Calculated properties

Task: estimate the r2SCAN result for RuTiSr2O6 in I4/m, tetragonal.
Answer: magnitude of the Ti quadrupole coupling constant 1.21 MHz and highest zero-field quadrupole resonance frequency of the Ti nuclei 0.259 MHz

Task: estimate the r2SCAN result for SnZnCo in Pnma, orthorhombic.
Answer: DOS at the Fermi level (SOC included) 0.55 per eV per atom

Q: What does r2SCAN+rVV10 give for YKCs2Br6 in P21/c, monoclinic?
A: The distance between the nearest yttrium and bromine atoms is 2.78 angstrom, the distance between the nearest potassium and bromine atoms is 3.14 angstrom and the distance between the nearest cesium and bromine atoms is 3.60 angstrom.

Q: What does r2SCAN shifted to the HSE06 gap give for PdGeF6 in R-3, rhombohedral?
A: The refractive index perpendicular to the c axis at 589 nm is 1.57 and the real part of the refractive index for E ∥ c at 589 nm is 1.59.